{"formula": "Al7Cu5Sr", "sg": "#44", "xc": "DFT-r2SCAN", "total magnetic moment per atom [Bohr magnetons per atom]": 0.00}
{"formula": "AgAl3Y2", "sg": "#166", "xc": "DFT-r2SCAN", "total magnetic moment per atom [Bohr magnetons per atom]": 0.00}
{"formula": "ZrRh6Zn", "sg": "P4/mmm", "xc": "DFT-r2SCAN", "total magnetic moment per atom [Bohr magnetons per atom]": 0.00}
{"formula": "AuSr4Zn3", "sg": "#25", "xc": "DFT-r2SCAN", "total magnetic moment per atom [Bohr magnetons per atom]": 0.00}
{"formula": "NaO12P4Y", "sg": "#15", "xc": "r2SCAN+rVV10", "total magnetic moment per atom [Bohr magnetons per atom]": 0.00}
{"formula": "C4O3Zr8", "sg": "#166", "xc": "DFT-r2SCAN", "total magnetic moment per atom [Bohr magnetons per atom]": 0.00}
{"formula": "BF5Ni", "sg": "#15", "xc": "r2SCAN+U", "total magnetic moment per atom [Bohr magnetons per atom]": 0.00}
{"formula": "Au3Pd2Sr3", "sg": "#63", "xc": "DFT-PBEsol", "total magnetic moment per atom [Bohr magnetons per atom]": 0.00}
{"formula": "CdMg2O3", "sg": "#139", "xc": "r2SCAN+rVV10", "total magnetic moment per atom [Bohr magnetons per atom]": 0.00}
{"formula": "Be2Ge2Sb3P", "sg": "C2", "xc": "HSEsol", "total magnetic moment per atom [Bohr magnetons per atom]": 0.00}
{"formula": "Sc3Mg8", "sg": "R-3m", "xc": "r2SCAN+rVV10", "remark": "the magnetic order is undecided", "total magnetic moment per atom [Bohr magnetons per atom]": 0.00}
{"formula": "α-FeP4", "xc": "DFT-r2SCAN", "total magnetic moment per atom [Bohr magnetons per atom]": 0.00}
{"formula": "Cu2GeS2Se", "sg": "#9", "xc": "DFT-r2SCAN", "total magnetic moment per atom [Bohr magnetons per atom]": 0.00}
{"formula": "double perovskite La2NiO6Pt", "xc": "DFT-r2SCAN", "total magnetic moment per atom [Bohr magnetons per atom]": 0.00}
{"formula": "Sc4Rh7As6", "sg": "Im-3m", "xc": "DFT-r2SCAN", "total magnetic moment per atom [Bohr magnetons per atom]": 0.00}
{"formula": "B2 FeRh", "sg": "#221", "xc": "DFT-r2SCAN", "total magnetic moment per atom [Bohr magnetons per atom]": 2.20, "experimental value": "saturation moment per atom = 1.85 μB (CsCl-type, polycrystal, 52.0 at.% Rh; high-temperature ferromagnetic phase, extrapolated to 0 K, magnetization)"}
{"formula": "Ba2Bi2O7Rb", "sg": "#139", "xc": "DFT-r2SCAN", "total magnetic moment per atom [Bohr magnetons per atom]": 0.00}
{"formula": "CuLu3O6", "sg": "#2", "xc": "DFT-HSE06", "total magnetic moment per atom [Bohr magnetons per atom]": 0.00}
{"formula": "La3O10Re2", "sg": "#12", "xc": "DFT-r2SCAN", "total magnetic moment per atom [Bohr magnetons per atom]": 0.00}
{"formula": "molysite (Cl3Fe)", "sg": "#148", "xc": "r2SCAN+U+rVV10", "total magnetic moment per atom [Bohr magnetons per atom]": 0.00}
{"formula": "Pb2Sb2Te5", "sg": "P-3m1", "xc": "HSE06+D3", "total magnetic moment per atom [Bohr magnetons per atom]": 0.00}
{"formula": "CCo6Pa2", "sg": "#225", "xc": "DFT-r2SCAN", "total magnetic moment per atom [Bohr magnetons per atom]": 0.00}
{"formula": "monoclinic Nb2O6Sr", "xc": "DFT-HSE06", "total magnetic moment per atom [Bohr magnetons per atom]": 0.00}
{"formula": "InSc5", "sg": "#63", "xc": "DFT-PBEsol", "remark": "the magnetic order is undecided", "total magnetic moment per atom [Bohr magnetons per atom]": 0.14}